Relaxed structures from a DFT study of interstitial N near the interface of amorphous HfO2 on amorphous In3GaZn2O8

They can include metastable forms and reference structures, such as a clean host or a free molecule. Learned potentials proposed many of the starting structures, and made any amorphous part.

A periodic cell (Ga20Hf80In60NO320Zn40, charge +3), relaxed in HSE06:
521
Lattice="11 11 0 -11 11 0 0 0 26.6804" pbc="T T T"
O 5.935 8.378 0.025
In 1.657 20.296 0.199
In 1.699 9.197 0.299
O 4.307 16.817 0.327
O -5.992 11.145 0.546
O 5.048 11.058 0.524
Ga 0.832 4.102 0.743
O 3.434 8.127 0.707
O -7.604 8.324 0.698
Ga 0.815 15.112 0.771
In -1.429 1.86 0.927
O -0.475 5.403 0.936
O 4.918 5.573 0.876
In -1.412 12.83 0.864
O -0.466 16.475 0.956
O 0.379 7.784 1.131
Zn 5.067 12.923 1.111
O -4.128 15.842 1.118
Zn -5.802 13.016 1.202
O 0.197 18.932 1.155
O -4.008 5.325 1.427
Zn -4.137 7.395 1.435
N -4.968 16.698 1.413
O -2.171 7.358 1.532
O -3.556 9.723 1.48
O 7.549 9.695 1.486
O -2.347 18.187 1.49
In -1.298 20.51 1.707
Zn 6.891 7.834 1.758
In -1.42 9.423 1.792
O -10.257 10.323 1.845
O 2.033 5.183 1.884
In -6.166 9.55 1.896
In 4.694 9.586 1.914
O 0.655 10.214 1.882
In 1.89 11.935 1.903
In -9.032 12.026 1.882
O 0.65 13.587 1.901
O 0.667 2.681 1.954
O 1.874 16.115 2.014
In 3.592 17.564 2.101
In -2.141 5.279 2.332
In 3.57 6.64 2.348
Zn 7.21 11.432 2.319
Ga 0.679 6.459 2.397
O 3.55 13.155 2.433
In -2.168 16.287 2.354
Ga 0.618 17.522 2.386
Zn -3.796 11.384 2.491
O -1.772 11.481 2.514
O 9.243 11.48 2.464
O -7.38 13.212 2.463
O 6.435 13.311 2.513
O -1.77 14.269 2.469
Zn 5.902 15.157 2.456
O -1.843 3.224 2.736
O -5.677 7.65 2.744
O -4.497 13.292 2.668
O 5.225 7.803 2.927
O 3.044 10.422 2.929
O -7.88 10.472 2.889
Zn 2.969 3.847 3.238
O 2.014 18.424 3.21
Zn 2.985 14.833 3.256
O 1.964 7.402 3.377
O 4.552 16.057 3.434
O 5.739 10.705 3.502
O 4.527 5.074 3.649
O -0.544 5.937 3.648
O -5.28 10.645 3.586
In 1.425 9.325 3.732
O -0.672 17.1 3.679
In 1.54 20.344 3.662
Zn -5.058 14.781 3.759
O -0.713 20.222 3.83
O -0.814 9.088 3.88
Zn -6.8 11.838 3.876
Zn 4.198 11.871 3.853
Zn -2.857 13.424 3.927
In 0.032 14.219 3.904
In -0.023 3.396 4.001
Zn 7.758 13.474 3.968
O -3.542 16.269 3.975
O -3.141 5.615 4.229
O 0.665 1.339 4.325
O 0.656 12.174 4.304
In 9.938 11.211 4.521
In -1.112 11.077 4.574
O 1.82 4.062 4.734
In -5.286 6.577 4.652
In 5.701 6.658 4.731
In -1.809 7.359 4.68
O 7.349 8.084 4.685
O 1.773 14.982 4.738
In -1.652 18.585 4.723
O -3.762 8.077 4.868
O -3.047 11.671 4.934
O 7.974 11.674 4.91
O -1.56 14.377 5.223
In 6.62 9.921 5.264
In -4.426 9.896 5.361
O -7.527 12.329 5.539
O 3.447 12.301 5.516
O -1.235 3.671 5.631
O -4.223 14.135 5.59
O 3.764 17.89 5.644
O 3.775 6.966 5.685
O -9.173 9.32 5.714
O 7.046 14.086 5.683
Ga -3.029 15.634 5.737
O 1.795 9.402 5.771
Ga -2.946 4.653 5.856
In 2.573 5.294 6.216
In 2.579 16.22 6.213
O -4.717 5.516 6.342
O 4.729 9.706 6.284
In 1.513 12 6.267
In -9.486 12.15 6.266
O -6.302 9.682 6.36
O -4.575 16.667 6.369
O -1.124 7.9 6.547
Ga -7.703 8.449 6.5
Ga 3.297 8.526 6.523
O 10.635 11.052 6.529
O -0.417 10.996 6.554
O -1.105 19.018 6.616
Ga 4.258 11.399 6.92
In -3.446 12.447 6.897
In 7.607 12.402 6.947
Zn 5.494 14.584 6.882
Zn 0.273 9.139 7.023
Ga -6.778 11.377 6.951
Zn -5.576 14.534 7
Zn 0.356 20.219 7.014
O -1.977 16.298 7.121
O 7.404 10.322 7.154
O -3.594 10.379 7.208
O -2.209 5.3 7.447
O -5.469 12.549 7.449
O 5.56 12.566 7.4
O 3.847 4.396 7.535
O 0.991 5.511 7.477
O 3.813 15.239 7.489
O 0.999 16.45 7.477
In -0.45 3.966 7.659
In -0.424 14.932 7.741
O 0.844 2.267 7.928
Ga -1.865 7.024 7.948
O -8.309 11.274 7.926
O 2.734 11.258 7.921
O 0.809 13.206 7.891
Ga -1.848 17.976 7.902
O -1.977 13.35 7.983
O -1.938 2.303 8.051
Zn -4.656 6.047 8.166
O 2.759 8.123 8.235
Zn -4.736 17.085 8.201
O 2.739 19.103 8.22
In -0.782 11.564 8.566
In 10.287 11.585 8.571
O -3.479 7.543 8.73
O -3.443 18.488 8.718
O -4.675 15.112 8.803
O 6.317 15.082 8.803
O 0.438 9.771 8.883
O 0.464 20.781 8.893
Zn 1.455 6.707 8.982
Zn 1.448 17.697 8.973
In -3.996 9.633 9.085
In 7.033 9.619 9.056
O -0.599 7.016 9.291
Zn 2.108 12.914 9.348
O -0.612 17.968 9.268
Zn 5.416 12.313 9.42
Zn -8.889 12.923 9.377
In -8.411 9.767 9.542
O 5.026 10.375 9.547
Zn -5.587 12.294 9.47
In 4.29 15.451 9.541
In 4.279 4.479 9.615
In 2.579 9.769 9.551
O -5.999 10.371 9.575
In -2.994 3.356 9.742
O -2.002 10.04 9.737
O 9.018 10.035 9.712
O -3.708 12.28 9.726
O 7.287 12.259 9.7
O -0.98 4.23 9.786
O -5.753 6.411 9.823
In -3.024 14.344 9.777
O -1.035 15.228 9.773
O 5.242 6.432 9.865
O 3.966 13.439 9.878
O -7.022 13.457 9.879
O 2.642 16.641 10.232
O 2.63 5.676 10.272
Ga -0.524 8.795 10.272
Ga -0.52 19.789 10.253
O -0.59 1.191 10.522
O -0.621 12.212 10.501
O 1.314 8.056 10.731
O 2.287 11.444 10.74
O 1.284 19.013 10.702
Ga -1.215 5.895 10.78
O -8.689 11.441 10.755
Ga -1.226 16.904 10.783
In -4.018 7.034 10.985
In 6.988 7.047 11.018
O 6.643 9.06 11.13
In 3.759 18.154 11.14
O 1.645 2.963 11.192
O -3.003 5.258 11.161
In 3.75 7.191 11.18
O -4.376 9.051 11.158
In 8.499 11.574 11.231
O 1.617 13.958 11.159
O -3.014 16.261 11.176
O -1.853 7.654 11.323
In -2.508 11.575 11.262
O -1.845 18.66 11.314
O -7.457 9.124 11.525
O 3.57 9.164 11.539
Ga 5.17 10.123 11.513
In -0.402 3.022 11.574
Ga -5.859 10.102 11.552
In -0.412 14.023 11.597
O -2.498 2.696 11.762
Zn -10.259 11.377 11.847
Zn 0.72 11.38 11.822
O -2.501 13.698 11.787
In -7.446 12.91 11.924
In 3.546 12.903 11.915
O 4.047 4.086 12.079
In 2.018 4.781 12.119
O -0.236 9.691 12.09
O 4.028 15.052 12.099
In 2.016 15.77 12.09
O -0.212 20.684 12.085
O -0.136 5.229 12.17
O -5.586 11.867 12.205
O 5.419 11.873 12.203
O -0.15 16.209 12.152
O -5.609 6.736 12.543
O 5.399 6.765 12.574
In 1.294 8.341 12.805
In 1.312 19.315 12.776
Zn -2.961 4.199 12.902
Zn -2.954 15.212 12.915
O -2.963 10.688 13.029
O 8.035 10.685 12.998
In -1.909 8.786 13.083
In -1.887 19.797 13.079
O -0.156 1.531 13.159
O 2.599 6.615 13.177
O -0.17 12.507 13.156
O 2.585 17.583 13.151
Ga 4.981 5.096 13.263
Ga 4.955 16.082 13.266
O -8.362 12.025 13.583
O 2.635 12.008 13.578
O -5.811 9.843 13.66
O 5.209 9.857 13.681
O -4.617 15.078 13.787
O 6.388 15.107 13.803
O -0.31 18.48 13.846
O -0.319 7.495 13.864
O 1.232 14.934 13.936
O 1.244 3.953 13.968
Zn -5.146 8.035 13.981
Zn 5.875 8.058 14.039
O -3.286 7.741 14.115
O 7.732 7.734 14.095
Hf -4.634 11.39 14.22
Hf 6.365 11.415 14.19
Zn -7.634 10.368 14.337
O -1.807 4.599 14.413
Hf -0.035 5.585 14.369
Zn 3.39 10.368 14.353
O -1.807 15.601 14.417
Hf -0.03 16.579 14.368
O 2.233 19.764 14.646
Hf 1.208 2.042 14.692
O 2.22 8.781 14.679
Zn 9.811 11.744 14.688
Zn -1.207 11.759 14.706
Hf 1.205 13.042 14.677
O 4.329 5.304 14.999
O 4.314 16.301 15.005
O -5.773 12.913 15.099
O 5.219 12.937 15.09
Hf 3.16 6.992 15.321
Hf 3.13 18.002 15.349
O -10.485 10.97 15.386
O 0.515 10.989 15.408
O -2.908 11.427 15.403
O 8.092 11.45 15.351
Zn -2.722 6.724 15.586
Zn -2.706 17.727 15.576
O -0.546 2.448 15.671
O -6.101 7.965 15.688
O 4.878 8.014 15.721
O -0.545 13.459 15.656
O 1.489 5.96 15.821
Hf -5.152 14.882 15.76
Hf 5.825 14.918 15.769
O 1.486 16.907 15.812
O -5.134 10.735 16.177
O 5.887 10.783 16.204
O -8.52 13.401 16.242
O 2.482 13.366 16.23
O -0.996 5.948 16.252
O -7.873 10.716 16.298
O 3.164 10.691 16.337
O -0.99 16.953 16.253
Hf -1.744 3.865 16.426
O -4.046 5.453 16.413
O -3.5 13.794 16.386
O 7.495 13.814 16.362
Hf -1.742 14.875 16.433
O -4.024 16.434 16.382
Hf -9.634 9.747 16.678
Hf 1.369 9.748 16.653
Hf -6.643 12.197 16.84
Hf 4.358 12.236 16.826
O -3.334 7.932 17.095
O 7.625 7.942 17.078
Hf -5.168 8.914 17.209
O 2.512 7.833 17.297
Hf 5.828 8.983 17.284
Hf -3.178 11.907 17.33
Hf 7.804 11.922 17.27
O -6.295 14.407 17.349
O 2.487 18.822 17.263
O -0.189 19.289 17.341
O -0.184 8.28 17.385
O 4.667 14.423 17.357
O 0.156 4.128 17.597
Hf 0.608 6.384 17.635
O 9.489 10.692 17.645
O 0.146 15.119 17.598
Hf 0.66 17.418 17.634
O -1.473 10.672 17.683
Hf 2.03 3.316 17.928
Hf 2.021 14.308 17.91
O -2.337 4.663 18.216
O -2.362 15.65 18.223
O -1.764 2.079 18.258
O -5.037 12.256 18.309
O 5.969 12.312 18.3
O -1.734 13.065 18.256
Hf -3.917 17.025 18.346
Hf -1.933 19.815 18.309
Hf -3.898 6.016 18.381
O 5.284 7.353 18.406
Hf -1.93 8.807 18.375
O -5.664 7.374 18.458
O -6.478 9.88 18.539
O -3.745 10.028 18.537
O 7.252 10.068 18.529
O 1.386 10.612 18.499
O -9.716 10.692 18.473
O 2.184 5.213 18.714
O 4.574 9.826 18.735
O -7.622 12.883 18.666
O 3.39 12.885 18.688
O 2.193 16.174 18.712
O 0.892 2.135 19.125
O 0.913 13.113 19.089
Hf 3.491 8.094 19.16
Hf -0.442 11.537 19.233
Hf -0.554 0.56 19.261
Hf -0.931 3.683 19.431
Hf -7.363 8.149 19.417
Hf -5.725 13.997 19.398
Hf 5.215 13.994 19.431
Hf -0.926 14.665 19.419
O 6.083 15.745 19.403
O -4.987 15.832 19.404
O -0.306 5.869 19.535
O -2.62 7.177 19.517
O -0.3 16.892 19.504
O -2.662 18.203 19.496
O 1.454 7.73 19.77
O 1.537 18.726 19.775
O -0.885 20.428 19.912
O -0.946 9.486 20.037
Hf -5.087 10.687 20.034
Hf 2.629 11.595 20.086
Hf -8.524 11.664 20.052
Hf 6.25 11.019 20.158
O 6.797 13.245 20.514
O -4.164 13.418 20.503
Hf 1.533 5.784 20.648
O 3.658 6.666 20.598
Hf 1.545 16.786 20.628
O 3.655 17.541 20.645
O -1.149 2.006 20.713
O -2.291 4.485 20.74
O -6.477 12.027 20.704
O -1.107 12.884 20.697
O -2.248 15.499 20.725
O 2.96 9.603 20.772
O -8.298 9.729 20.762
O 4.56 12.06 20.771
O -5.949 9.045 20.938
O 0.523 4.014 21.044
O 0.776 11.128 20.999
O -10.386 11.194 21.004
O -6.75 14.692 21.033
O 0.509 14.982 21.015
O 7.975 10.869 21.091
Hf -1.693 17.363 21.121
Hf -1.663 6.319 21.162
Hf 0.779 9.05 21.242
O 4.347 14.715 21.166
Hf 0.675 20.076 21.2
O -3.69 10.614 21.427
O 5.836 9.59 21.656
O -8.696 12.915 21.693
O 2.337 12.946 21.651
O 0.16 6.943 21.946
Hf 7.459 14.446 21.947
O 0.107 17.988 21.886
Hf 4.442 5.506 22.049
Hf 0.375 13.136 22.043
Hf -3.481 14.48 21.961
Hf 0.334 2.151 22.067
O -2.949 7.58 22.091
O -2.977 18.607 22.125
Hf 4.409 16.536 22.246
O -4.568 5.19 22.425
O -4.583 16.19 22.412
O 2.356 5.657 22.542
Hf -6.829 13.133 22.548
O 2.266 16.665 22.534
Hf -7.129 9.195 22.622
Hf 4.039 9.223 22.597
Hf -2.741 9.48 22.646
Hf 7.925 9.576 22.555
Hf 4.117 13.211 22.662
O -0.95 20.384 22.743
O -0.713 9.372 22.802
O 2.034 8.538 22.852
O 1.937 19.602 22.862
O -2.134 16.36 23.047
O -2.091 5.381 23.079
O -6.839 11.107 23.142
O 4.01 11.127 23.168
O 6.162 13.344 23.232
O -4.781 13.354 23.242
O -2.068 13.605 23.202
O -2.185 2.652 23.285
O 4.785 7.334 23.256
O -6.253 7.417 23.289
O -6.905 15.046 23.457
O 4.035 15.099 23.648
O 0.549 0.656 23.698
O 0.647 11.695 23.716
O 0.38 3.237 23.819
Hf -3.691 6.566 23.81
Hf 1.45 6.851 23.85
O 0.451 14.265 23.787
Hf -3.739 17.58 23.773
Hf 1.331 17.885 23.815
O -2.311 10.874 24.194
O 8.467 10.877 24.198
O -3.644 8.608 24.284
O 7.085 8.591 24.323
O -7.776 12.998 24.546
Hf -1.254 15.217 24.493
Hf -1.305 4.236 24.563
Hf -3.399 12.596 24.56
O 3.203 12.934 24.636
Hf -0.606 21.206 24.575
Hf -0.416 10.249 24.669
Hf 7.489 12.721 24.674
O 3.828 9.225 24.8
O 0.006 5.911 24.919
O -7.23 9.3 24.877
O -4.834 11.133 24.897
O 6.068 11.218 24.916
O -0.086 16.925 24.912
O -5.222 5.873 25.022
O 2.794 17.353 25.05
O 5.696 5.791 25.093
O 2.948 6.196 25.226
O 0.65 8.496 25.244
Hf 1.158 12.972 25.249
O 0.53 19.522 25.223
Hf 1.075 1.853 25.265
Hf 3.73 4.107 25.338
Hf -6.842 11.227 25.282
Hf 4.081 11.19 25.26
O -2.615 17.158 25.434
O -2.964 3.497 25.526
O -2.524 6.175 25.481
Hf 4.56 7.481 25.468
O -2.861 14.366 25.452
Hf -6.53 7.443 25.58
Hf 3.83 15.371 25.617
Zn -4.371 15.318 25.856
O -0.261 0.535 26.142
Hf -3.67 9.888 26.078
Hf 7.234 9.904 26.05
O -1.793 20.112 26.148
O -0.427 3.111 26.228
O -1.656 9.158 26.206
O -0.154 11.625 26.163
O -5.848 14.07 26.246
O -0.38 14.191 26.198
O 2.096 3.485 26.258
Zn -4.256 4.697 26.306
O 2.156 14.556 26.315
Hf -1.072 18.097 26.337
Hf -0.954 7.12 26.351
O -8.665 11.378 26.435
O 5.262 14.219 26.398
O 2.376 11.222 26.516
O -3.037 11.926 26.538
O -5.002 8.375 26.604
O 7.896 11.943 26.611
